DFT results

At the scalar-relativistic LDA level, a single gas-phase pair of neutral As and Tc atoms (lowest potential curve found, separated-atom asymptote set to zero) (remark: not checked against measurements) shows an interaction potential at an internuclear distance of 0.3 Å of 8890.6 eV, an interaction potential at an internuclear distance of 0.35 Å of 5941.8 eV, an interaction potential at an internuclear distance of 0.4 Å of 4125.1 eV, an interaction potential at an internuclear distance of 0.45 Å of 2985.0 eV, an interaction potential at an internuclear distance of 0.5 Å of 2162.5 eV and an interaction potential at an internuclear distance of 0.6 Å of 1136.9 eV.
At the HISS level, oxygen vacancy in low-density amorphous InGaZnO4 (5.24 g/cm³) (structure 2, 168 atoms per cell, EF = EC, μ = ½E(O2)) (remark: a learned potential made the glass; not checked against measurements) shows a defect formation energy at the lowest-energy site, q = +2 of 3.29 eV and a defect formation energy at the lowest-energy site, q = 0 of 2.50 eV.
According to rev-vdW-DF2, the bond scission of adsorbed CHCO that gives CHC* and O* on ruthenium (10-11) has a d(C–O) at the transition state for the bond being cleaved of 1.89 angstrom, a transition-state imaginary-mode wavenumber with immobile slab atoms, sign dropped of 491 cm-1, a Bader charge on the adsorbate in the transition state (net) of -1.18 e and a zero-point energy contribution to the forward activation barrier of -0.04 eV.
According to DFT-r2SCAN, Lu-substituted wurtzite Al0.75Sc0.25N (8.33% cation-site substitution) (zero pressure, single Al32Sc12Lu4N48 SQS realization, uniform (no nucleation or domain walls) switching through the layered hexagonal structure) (remark: not checked against measurements) has a ferroelectric switching barrier of 119.7 meV per formula unit, an E_reversed − E_initial (dopants fixed in place) of 12.3 meV per formula unit and a switched charge density along c divided by two (Ps) of 110.3 μC/cm².
According to RPBE//rev-vdW-DF2, NiCl2 adsorbed on Ni/Si-terminated NiSi(111) (remark: the same calculation in rev-vdW-DF2 missed its lab check on binding energies) has an adsorption free energy in the harmonic approximation at 200 °C and 10 Pa of -1.64 eV, an adsorption free energy in the harmonic approximation at 300 °C and 10 Pa of -1.37 eV and an adsorption free energy in the harmonic approximation at 400 °C and 10 Pa of -1.11 eV.
According to ωB97M-V//ωB97X-D3(BJ), gas-phase negative ion formation via e⁻ + IrCl2(OH) → IrCl(OH) + Cl⁻ (remark: not checked against measurements; a ground state's spin is unsure) has a reaction threshold energy from thermochemistry at 0 K of -0.97 eV.
According to r2SCAN+rVV10, a top In atom (originally bonded to 5 O) carrying 3 Me2amd (the surface has 3 H on its O atoms; Me2amd = N,N'-dimethylacetamidinate) on clean In2O3(111), bixbyite (D5_3) structure (surface unit cell of 1.78 nm²) (remark: a state may be metastable) has a Bader partial charge on the indium atom of 1.88 e, a sum of the Bader charges of the ligands of -1.75 e, an outward displacement Δz of the indium atom of 1.73 angstrom, a shortest In–surface bond length of 2.08 angstrom and a Nb(In–surface), remaining of 2.
At the DFT-r2SCAN level, an O atom (bonded to 3 In and 1 Ga; 2.79 Å from the defect) at interstitial H (charge -1; as H on metal; nearest metals In at 1.8 Å, In at 1.9 Å, Ga at 2.8 Å, Ga at 3.0 Å and Ga at 3.7 Å) in non-crystalline In-Ga oxide of metal composition In:Ga = 3:1 (remark: such values missed their lab check; a learned potential made the glass; usually not the lowest form at this charge) shows a nuclear quadrupole coupling constant C_Q of ¹⁷O of 2.15 MHz and a quadrupole asymmetry parameter η of 0.59.
At the r2SCAN with a full core hole level, an O atom (neighbours Zn at 2.01 Å (which has 4 O), In at 2.14 Å (5 O), In at 2.23 Å (5 O), In at 2.32 Å (6 O)) in amorphous 5:1:6 indium-gallium-zinc oxide (pristine structure from quench run 4, 1 eV line broadening, absolute energy scale set by the measured peak of ZnO) (remark: not checked against measurements; a learned potential made the glass) shows an O K-edge absorption intensity at the top of peak 1 of 2 (as a cross section) of 1.00 Mb and a σ_peak (O K-edge, 2nd of 2 peaks) of 1.04 Mb.
According to rev-vdW-DF2, an adlayer of SiH on Si-terminated hexagonal MoSi2(10-11) (1.07 nm² cell) has a work function of the adsorbate-covered surface at 13.1 per nm² of 4.21 eV, an adsorbate Bader charge, averaged over the adlayer, at 13.1 adsorbates/nm² of -0.01 e, a work function of the adsorbate-covered surface at 14.1 per nm² of 4.24 eV and an adsorbate Bader charge, averaged over the adlayer, at 14.1 adsorbates/nm² of -0.01 e.
According to rev-vdW-DF2//r2SCAN+rVV10, the reaction HF(g) → F(surface) + 1/2 H2(g) on initially clean InP(110) after adsorption of 16.3 F atoms per nm² (surface unit cell of 1.47 nm²) (remark: r2SCAN+rVV10 missed its lab check on metals; a rebuilt layer, which a real surface needn't reach) has an average reaction energy from zero to this coverage of -0.57 eV.
At the DFT-r2SCAN level, a substitutional H on an O site in amorphous indium tin oxide (In/Sn = 9/1) (+1 charge state, H–Sn and H–In bond lengths 1.78 and 2.32 Å, shortest H···O distance 2.49 Å) (remark: a learned potential made the glass; this method's wavenumbers just missed their lab check) shows a highest harmonic vibrational frequency of H of 1616 cm-1 and a Bader atomic charge of H of -0.43 e.
At the r2SCAN+rVV10 level, the reaction O-H* + Si3H8 → O-SiH(SiH3)2* + H2 on a-Al2O3 (7.2 OH/nm²) (1.11 nm² surface unit cell) (remark: one patch of a glass that a learned potential made; other bonds change too; the slab has a lower form) shows a H-H separation at the saddle point (bond formed in the reaction) of 0.98 angstrom, a dTS(Si–O) of the bond formed in the reaction of 1.66 angstrom, a dTS(O–H) of the bond cleaved in the reaction of 1.24 angstrom, a dTS(Si–H) of the bond cleaved in the reaction of 1.76 angstrom, a lower bound on the saddle-point imaginary frequency of 541 cm-1 and a ZPE(TS) − ZPE(separated reactants) of -0.05 eV.
According to DFT-HSE06, a Zn atom (bonded to 5 O at 2.03 to 2.30 Å; 7.1 Å into the amorphous InGaZnO4 from the interface) in a stack of amorphous Al2O3 on amorphous InGaZnO4 (remark: one small model of the interface) has a q_IAO(Zn) in the ground state of 1.52 e.
At the HISS level, the N-for-O substitution in amorphous In-Ga oxide with 1 In to every 5 Ga (O site, d(Ga–O) = 1.85, 1.86 Å and d(In–O) = 2.18 Å in the defect-free cell) (remark: a learned potential made the glass; not checked against measurements, and a related check on crystals missed; a single hole may be bound too weakly; one site in one model) shows a (+1/0) thermodynamic transition level below the conduction band edge of 1.27 eV, a (0/-1) thermodynamic transition level below the conduction band edge of 0.69 eV, a (+1/0) thermodynamic transition level above the valence band edge of 2.51 eV and a (0/-1) thermodynamic transition level above the valence band edge of 3.09 eV.
At the unimolecular rate theory on PBE0-D3(BJ) level, gaseous HiPr-amd (10 Pa in 100 Pa of N2, HiPr-amd: N,N'-diisopropylacetamidine) (remark: the same calculation in ωB97M-V missed its lab check on main-group rates; faster routes may be missing) shows a log10(k_tot/s⁻¹) for one-step unimolecular decomposition at 100 °C of -17.6, a log10(k_tot/s⁻¹) for one-step unimolecular decomposition at 200 °C of -11.1, a log10(k_tot/s⁻¹) for one-step unimolecular decomposition at 300 °C of -6.7, a log10(k_tot/s⁻¹) for one-step unimolecular decomposition at 400 °C of -3.0 and a T(k_tot = 0.01 s⁻¹) for one-step unimolecular decomposition of 430 °C.
At the r2SCAN-D4//ωB97X-D3(BJ) level, the gas-phase dissociation HfCl2(OMe) → HfCl(OMe) + Cl (remark: not checked against measurements; the spin-orbit correction may lower a closed shell slightly too much) shows a BDE at 0 K of 5.44 eV.
According to scalar-relativistic r2SCAN, a single gas-phase pair of neutral Be and W atoms (lowest potential curve found, separated-atom asymptote set to zero) (remark: not checked against measurements; lacks spin-orbit coupling, which matters here) has an interaction potential at an internuclear distance of 2.2 Å of -1.442 eV.
According to r2SCAN-D4//ωB97X-D3(BJ), the gas-phase dissociative electron attachment e⁻ + WOCl4(PMe3) → WOCl4⁻ + PMe3 (remark: not checked against measurements) has a reaction threshold energy from thermochemistry at 0 K of -2.33 eV.
At the PBEsol + Boltzmann transport with a constant relaxation time level, C54 TiSi2 (r2SCAN-relaxed structure, a < b < c) (remark: the same calculation in r2SCAN missed its lab check on Hall coefficients for a constant mean free path; the mean Hall coefficient's sign depends on the scattering that is assumed) shows a normal Hall coefficient at 295 K (low field along a, negative for n-type conduction) of -0.035 ×10⁻¹⁰ m³/C, an ordinary low-field Hall coefficient RH for B ∥ b at 295 K (negative for electrons) of -1.32 ×10⁻¹⁰ m³/C, a low-field ordinary Hall coefficient RH at 295 K for B ∥ c of -0.754 ×10⁻¹⁰ m³/C and a directional mean of the ordinary Hall coefficient for ωcτ ≪ 1 at 295 K (RH < 0 for electrons) of -0.703 ×10⁻¹⁰ m³/C.
At the transition-state theory on r2SCAN+rVV10 level, the reaction [C6H4N3]* + HfCl4 → Cl* + [C6H4N3]HfCl3 at a full inhibitor layer of benzotriazole (bound by benzotriazole + NH2* → C6H4N3* + NH3; 3.4 per nm²), less one molecule per cell, on amorphous Si3N4 with 4.3×10¹⁴ cm⁻² NH2 and 4.3×10¹⁴ cm⁻² NH (surface cell area 1.16 nm², p = 10 Pa) (remark: not checked against measurements; its edge-sharing tetrahedra may be unusually reactive; one patch of a glass that a learned potential made; the slab has a lower form; with estimated vibrations) shows an Arrhenius activation energy for desorption of the gaseous product at 250 °C of 1.14 eV, a log10 of the pre-exponential factor for product desorption in s⁻¹ at 250 °C of 20.4 and a log10 of the desorption rate constant of the gaseous product in s⁻¹ at 250 °C of 9.4.
According to DFT-HSE06, V_Ge in Ge (net magnetization 2 μB (q = -2), 1 μB (q = -3)) (remark: the spin is unsure; such values missed their lab check) has a 0 K emission peak width (FWHM) for capture of a CBM electron by the -2 charge state of 0.07 eV and a PL FWHM (0 K, hole capture, initial charge -3) of 0.05 eV.
At the PBEsol ΔSCF on r2SCAN+rVV10 geometries level, a C atom (in C8H21HfO4; bonded to 3 H and C; C-C 1.52 Å; one of 2 alike) of reacted Hf(OEt)4 (turned into C8H21HfO4 (with H from the slab, on O)) on (101) face of alpha-cristobalite SiO2 carrying 4.9 hydroxyls per square nanometre as single silanols (adsorption density 0.61 nm⁻²) (remark: not checked against measurements; other products may be lower) shows a core-level C 1s binding-energy shift (relative to C bonded to 3 H and C in gaseous Hf(OEt)4) of -0.65 eV.
According to DFT-PBEsol, Au_5 cluster on an h-BN monolayer (adsorption only, no surface reaction) (remark: the same calculation in r2SCAN+rVV10 missed its lab check) has an energy of the heaped or upright form less the flat-lying form of -0.18 eV.
According to DFT-r2SCAN, a Ga atom (bonded to 4 O; 3.77 Å from the defect) at an O vacancy (charge +2; the missing O was bonded to 3 In; nearest metals In at 1.9 Å, In at 2.3 Å, In at 2.4 Å, In at 3.1 Å and Ga at 3.2 Å) in non-crystalline In-Ga oxide of metal composition In:Ga = 1:1 (remark: such values missed their lab check; a learned potential made the glass; the sign means little, as η is near 1) has a quadrupole interaction constant C_Q of the ⁷¹Ga nucleus of 8.6 MHz and a quadrupole asymmetry parameter η of 0.97.
According to RPBE, a lone Si ad-atom on Co(0001) (remark: the same calculation in r2SCAN+rVV10 missed its lab check on barriers) has an Ea for hopping along the fast-diffusion direction of 0.065 eV.
At the RPBE level, F solute atom at the [1-10]-axis Σ3 symmetric tilt CSL boundary on the (112) plane of bcc W (one impurity atom per 0.74 nm²) (remark: only its sign in r2SCAN was checked against measurements) shows a change in Griffith work of interfacial separation per solute atom (Rice-Wang, negative if embrittling), solute at the energetically preferred site on either fracture surface of -5.85 eV.
According to DFT-PBEsol, tetragonal (P42/nmc) ZrO2 with La on 6.25% of the cation sites and Ta on 6.25% of the cation sites (clamped to the polar phase's (001) plane at -2% biaxial strain, in its own lowest orientation, one quasi-random Zr28La2Ta2O64 cell) (remark: not checked against measurements) has a mean optical dielectric constant of 5.57.
According to rev-vdW-DF2//r2SCAN+rVV10, a rearranged form of fluorinated rutile TiO2(110), with terminal F and bridging F, after replacing 5.2 O per nm² by 2 F each (surface unit cell of 1.15 nm²) (remark: a rebuilt layer, which a real surface needn't reach; sensitive to the slab's thickness) has a vacuum-level shift ΔE_vac from the unmodified surface, with the slab-interior potential as reference of 0.38 eV.
At the r2SCAN+rVV10 level, Nb/N co-substituted polar orthorhombic Hf0.5Zr0.5O2, Nb at 6.25% of the cation sublattice and N at 3.12% of the anion sublattice (zero stress, one Hf15Zr15Nb2O62N2 special quasirandom structure (SQS)) shows an effective coordination number (ECN) of Nb of 6.2, a mean bond distance of Nb to its bonded neighbours of 2.052 angstrom, an effective coordination number (ECN) of Hf of 6.8, a mean bond distance of Hf to its bonded neighbours of 2.134 angstrom, an effective coordination number (ECN) of Zr of 6.7 and a mean bond distance of Zr to its bonded neighbours of 2.145 angstrom.
According to r2SCAN+rVV10//rev-vdW-DF2, CNC(CH3)NC on the (111) surface of rhodium (remark: the same calculation in rev-vdW-DF2 missed its lab check; the slab's lower magnetic state isn't used) has an E_form (ref. CH4(g), NH3(g), H2(g)) of 5.27 eV.
According to DFT-r2SCAN, the fcc Rh(111) / 4 atomic planes of hcp Ti(0001) / fcc Rh(111) junction (listed from the bottom up, matched at 16:13:16 surface cells, strained by up to 1%, each crystal's close-packed rows turned from the last one's by 14° then 14°, the two leads aligned) (remark: an idealized interface) has an interlayer distance between the lower Rh and Ti of 2.10 angstrom and a closest Rh–Ti contact between the titanium layer and the rhodium below it of 2.28 angstrom.